Cs2KYH6 (No. 4) by HSE → calculated lowest direct bandgap 3.55 eV, calculated SOC-corrected band gap 3.54 eV
Ni5Pd (No. 65) by r²SCAN → bulk modulus K 209 GPa
Cs2ZnSnSe4 (No. 121) by r²SCAN+rVV10 → net magnetization 0.00 μ_B/atom
Ca2Cd15Al2Si6O32 (P-1) by r²SCAN → ΔE vs. competing phases 41 meV per atom
double perovskite Ba2MgMoO6 by r²SCAN → formation energy from the elements -2.90 eV/atom
Ca2NiCoN2 (No. 136) by r²SCAN → formation energy from the elements -0.73 eV/atom
famatinite In0.25Ga0.75As(1 1 0) surface by r²SCAN+rVV10 → γ_surf 0.80 J m⁻²
CsPd14AgBS2 (P1) by GGA-PBEsol → formation energy from the elements -0.21 eV/atom
ordered Ga0.25Al0.75N (No. 31) by r²SCAN+rVV10 → density 4.05 g cm⁻³, ΔE vs. competing phases 2 meV per atom, cohesive energy 5.62 eV/atom
Mo2COS (No. 63) by r²SCAN → formation energy from the elements -0.37 eV/atom
TiTa2N3(20-21) surface (No. 194) by r²SCAN → γ_surf 2.41 J m⁻²
Li2Ti2Ge2O9 (No. 165), face: (0 0 1) by r²SCAN → weighted surface energy of the Wulff shape 0.64 J m⁻², percentage area of the main crystallographic form in the equilibrium habit 50 %, particle flatness (Wulff model) 2.64, elongation of the equilibrium morphology 1, sphericity of the Wulff shape 0.76, formation energy of a 5-nanometer particle -2.410 eV/atom
Fe3Te4 (No. 227) by r²SCAN → calculated band gap 0.00 eV
Lu6Fe4Pd5 (No. 65) by r²SCAN (remark: the magnetic order is undecided) → maximum magnetic moment on an individual atom 2.85 Bohr magnetons, volume magnetization μ_0M 0.00 T, abs(P(E_F)) 0.00 %, energy change from FM to the most stable non-FM ordering 0.0 meV per magnetic atom
Mn5Ge2Si (Cmcm) by a learned potential, on slabs that it relaxed and DFT didn't → area-weighted surface energy of the Wulff shape (MLIP-relaxed slabs, no DFT relaxation) 1.73 J m⁻², area fraction of the dominant facet family in the Wulff shape (MLIP-relaxed slabs, no DFT relaxation) 17 %, equilibrium morphology flatness from MLFF-optimised slabs without DFT re-optimisation 1.14, equilibrium crystal shape (ECS) elongation from MLFF-relaxed slabs without DFT relaxation 1.02, Wulff particle sphericity Ψ (surface slabs relaxed by a machine-learning force field, not DFT) 0.98
Cu3VTe2Se2 (No. 35) by HSE → calculated band gap 1.21 eV